DFT results

Cl$_{5}$PSr$_{4}$ (Immm); r2SCAN+rVV10; cell volume per atom: 29.8 A^3/atom
TaCo2Ni (C2/m); r²SCAN; cell volume per atom: 11.9 A^3/atom
Al$_{3}$Ni$_{5}$Si$_{7}$ (Cmmm); r²SCAN; cell volume per atom: 13.3 A^3/atom
CoSn17Se35Br (Cm); r2SCAN+rVV10; cell volume per atom: 26.1 A^3/atom
ErRuSi (P4/nmm); r²SCAN; cell volume per atom: 18.7 A^3/atom
C$_{4}$Hf$_{3}$W (Cmmm); r²SCAN; cell volume per atom: 11.8 A^3/atom
CeNiSi (P63/mmc); r²SCAN; cell volume per atom: 18.6 A^3/atom
BN$_{2}$Rb$_{3}$ (I4/mmm); r2SCAN+rVV10; cell volume per atom: 22.1 A^3/atom
NaP$_{4}$Ru$_{6}$ (P$\bar{6}$m2); r²SCAN; cell volume per atom: 13.7 A^3/atom
ilmenite O$_{3}$SnTi; HSE06+D3; cell volume per atom: 14.6 A^3/atom
Ca$_{2}$PtY (P2$_{1}$/c); r²SCAN; cell volume per atom: 30.9 A^3/atom
sodium yttrium fluoride (P4/mmm); r²SCAN; cell volume per atom: 13.0 A^3/atom